Calculated properties

- Ni (Fm-3m), atomic S_ads on the (111) face, unreconstructed, with the A step (close-packed, with a square microfacet), on the vicinal (557) surface with terraces 12.0 Å wide, one S per 7.3 Å of step, with S at the step, bonded to 2 Ni of the step's foot, 2 Ni of the step's edge and 1 Ni of the terrace: RPBE on rescaled PBEsol geometries (remark: not checked against measurements) energy relative to the most stable terrace site -0.36 eV
- InP (F-43m), substitutional C on the In site at the (111) intrinsic stacking fault, charge state +1: r2SCAN (VASP) (remark: not checked against measurements; uncertain by about 0.005 eV from the potential step across the fault) dopant segregation energy at the site closest to the fault plane, taken from the side of the polar fault with the lower dopant energy, negative values meaning segregation is favored 0.032 eV, minimum segregation energy over sites near the planar fault, for the side of the polar fault on which the defect has the lower energy, negative if bound to the fault -0.027 eV
- a Ga vacancy near the interface of Al2O3 on GaN(0001), 6.1 Å into the GaN from interface 1, the Ga face, (0001), of GaN against Al2O3, at a site bonded to 4 N: HSE06 (remark: one site in one model; the defect moves or rebonds away from this site; this method missed its lab check; includes rebonding) vertical trap level above EV of GaN, charge state +4 → +3 1.26 eV, structural relaxation energy after vertical charging, q = +4 to q = +3 1.17 eV, vertical trap level above EV of GaN, charge state +3 → +4 -0.65 eV, structural relaxation energy after vertical charging, q = +3 to q = +4 0.74 eV, configuration-coordinate difference ΔQ between the +4 and +3 charge states 6.3 amu^½ Å
- GaN, point defect S_{i}, in the energetically most favorable arrangement on its migration route: PBEsol (remark: a rival form or path lies close; not checked against measurements) lowest principal elastic dipole moment at charge 0 (positive sign: defect expands the lattice) 18.0 eV, intermediate eigenvalue of the elastic dipole tensor in charge state 0 (positive for lattice expansion) 22.5 eV, largest principal value of the elastic dipole tensor in charge state 0 (positive for lattice expansion) 30.7 eV
- amorphous In-Ga-Zn-O (In:Ga:Zn = 5:1:3), Zn atom (bonded to 3 O; 3.01 Å from the defect) at interstitial H (charge +1; as a hydroxyl; nearest metals Zn at 2.3 Å, In at 2.6 Å, In at 2.7 Å, In at 2.7 Å and Zn at 3.0 Å): r2SCAN (remark: not checked against measurements; a learned potential made the glass; without the cell's charged background, about 0.2 eV higher per unit of positive charge; with the core hole its sign may differ) Zn 1s BE shift (initial state only) vs. mean Zn BE of the defect-free film 1.06 eV, Zn 1s binding energy shift without final-state effects, relative to the same atom in the absence of the defect 0.10 eV
- Si3Ge (P-4m2) containing 1.5×10²¹ Te atoms/cm³ in place of 4.17% of the Si atoms, ordered alloy, periodic array of neutral dopants, site beside 2 Si and 2 Ge, at the undoped r2SCAN lattice, site symmetry mm2, no spin-orbit coupling: TASK on r2SCAN geometries (remark: not checked against measurements; another form is close in energy, and other methods may prefer it) energy of the conduction valley at 0.33 of the way from Γ to Z relative to the band edge (undoped host) 0.254 eV, change on doping in the energy of the conduction valley at 0.33 of the way from Γ to Z relative to the band edge -0.207 eV
- low-density a-InGaZnO4 (ρ = 5.53 g/cm³), In atom (bonded to 4 O at 2.04 to 2.13 Å), sample 3, generated by quenching, no defect introduced: LAK on r2SCAN geometries (remark: such values missed their lab check, which had only other elements; a learned potential made the glass) QCC C_Q for In-115 -196 MHz
- NiSi (MnP prototype), (101) twin boundary, O interstitial, 1 solute atom per 1.01 nm²: PBEsol (remark: not checked against measurements; the fracture surfaces are metastable) Rice-Wang ΔW_sep per solute, most favorable free-surface site on either side of the fracture (< 0 embrittling) -2.06 eV
- alpha-quartz SiO2, H_{i}-N_{O} associate, charge 0, atom: O with 2 Si at 1.62 Å, 2.3 Å from the defect: r2SCAN ΔSCF (remark: such values missed their lab check) O 1s XPS chemical shift relative to the defect-free host 0.15 eV, O 1s BE shift due to initial-state effects, relative to the perfect lattice 0.22 eV, core-hole screening component of the oxygen 1s XPS chemical shift vs. the defect-free crystal -0.07 eV
- Ru replacing one Si atom in the outermost atomic layer of the Si-terminated (112) surface of tetragonal MoSi2, relaxed Ru position: off-site: BEEF-vdW on rescaled rev-vdW-DF2 geometries (remark: the same calculation in rev-vdW-DF2 missed its lab check on pure metals) energy to replace one silicon atom with ruthenium using the elemental solids as reservoirs 1.27 eV, segregation energy E_seg with respect to the same type of site at a depth of 4.4 Å (negative if this site is favoured) -1.25 eV
- marcasite RuP2: optB88-vdW//rev-vdW-DF2 (remark: not checked against measurements) free energy of formation from the elements (solid Ru + black phosphorus) at 200 °C, harmonic approximation -0.568 eV/atom, free energy of formation from the elements (solid Ru + black phosphorus) at 300 °C, harmonic approximation -0.563 eV/atom, free energy of formation from the elements (solid Ru + black phosphorus) at 400 °C, harmonic approximation -0.557 eV/atom
- amorphous In-Ga-Zn-O (In:Ga:Zn = 1:4:1), O atom (bonded to 4 Ga; 2.84 Å from the defect) at interstitial H (charge -1; as a hydroxyl; nearest metals Ga at 2.6 Å, In at 2.7 Å, In at 2.8 Å, In at 2.9 Å and Zn at 2.9 Å): r2SCAN (remark: not checked against measurements; a learned potential made the glass; metals trap two of the electrons, and in HSE06 such forms are almost never as stable as charge +1; includes a lasting rearrangement of the glass; without the cell's charged background, about 0.2 eV higher per unit of positive charge; with the core hole its sign may differ) O 1s BE shift (initial state only) vs. mean O BE of the defect-free film 0.01 eV, O 1s binding energy shift without final-state effects, relative to the same atom in the absence of the defect -0.10 eV